DFT results

We ran r2SCAN meta-GGA on L12 titanium trialuminide and found that its length of lattice vector a is 3.956 Å, its density is 3.456 g/cm³, its mean nearest-neighbour distance is 2.797 Å and its mean bond length at the Al site for 12-fold coordination is 2.797 Å. Measurements on it find a = 3.972 Å (metastable L1_2, AuCu3 type, made by splat cooling). Measurements on TiAl3 (I4/mmm) find a density of 3.36 g/cm³.
We ran PET-OMat-S+D3(BJ) (machine-learned potential) on RbCsKCu3P2 in R3m (1 + 1 superlattice) and found that its bulk modulus K is 27 GPa.
When tetragonal CdHgTe2 in No. 129 (2 + 2 superlattice) is calculated with r2SCAN meta-GGA, the D(E) averaged from about 0.4 eV below to about 0.4 eV above E_F is 0.509 states/eV per atom.
We ran DFT (PBEsol) on tetragonal Co4Ag2AlSn in No. 123 (1 + 1 superlattice) and found that its D(E) averaged from about 0.4 eV below to about 0.4 eV above E_F is 0.986 states/eV per atom, its spin polarization near the Fermi level is -45.72 %, its largest local spin magnetic moment μ_spin is 1.004 μ_B, its MAE (positive for easy axis) is 0.038 meV per atom, its magnetocrystalline anisotropy energy density (positive for an easy axis) is 0.464 MJ/m³ and its atomic orbital magnetic moment (most magnetic element) is 0.063 μ_B.
We ran HSE06 hybrid DFT on monoclinic Y2SeSF2 in No. 13 (2 + 2 superlattice) and found that its mean bond length at the Se site for 7-fold coordination is 2.987 Å and its mean bond length at the S site for 7-fold coordination is 2.948 Å.
When rhombohedral Ti2Ta2Ru2Co3Ni3 in No. 160 (1 + 1 superlattice) is calculated with r2SCAN meta-GGA, the ΔE_f is -0.2 eV atom⁻¹.
When monoclinic KRbEu2O4 in No. 10 (1 + 1 superlattice) is calculated with r2SCAN meta-GGA, the ΔE_f is -2.6 eV atom⁻¹.
We ran vdW-DF3-opt1 on Pt2B in P63/mmc and found that its calculated bandgap energy is 0.0 eV.
When PdCu3 in I4/mmm is calculated with HSE06 hybrid DFT, the D(E) averaged from about 0.4 eV below to about 0.4 eV above E_F is 0.229 states/eV per atom.
When orthorhombic AuCuCoSn in No. 47 is calculated with DFT (PBEsol), the bulk modulus K is 163 GPa.
When LaScAl2O6 in P4/mmm (1 + 1 superlattice) is calculated with MS2, the electron band mass is 0.75 m_e.
When tetragonal Y3PdZn2 in No. 123 is calculated with WC, the D(E) averaged from about 0.4 eV below to about 0.4 eV above E_F is 0.703 states/eV per atom.
We ran SevenNet-l3i5 (machine-learned potential) on tetragonal LaFe2Sn2 in No. 139 and found that its elastic constant C11 is 89.87 GPa, its elastic constant C12 is 57.31 GPa, its elastic constant C13 is 73.58 GPa, its elastic constant C33 is 117.8 GPa, its elastic constant C44 is -104.7 GPa and its ω_max(Γ) of the simulation cell is 209.7 1/cm.
When NiAs-type SnCu is calculated with DFT (PBEsol), the D(E) averaged from about 0.4 eV below to about 0.4 eV above E_F is 0.324 states/eV per atom.
We ran HSE06 hybrid DFT on tetragonal AlInSe2 in No. 123 (1 + 1 superlattice) and found that its ΔE_f is -0.4 eV atom⁻¹.
We ran PET-OMat-S (machine-learned potential) on tetragonal VFeNi2 in No. 123 and found that its volume per atom is 11 A^3/atom.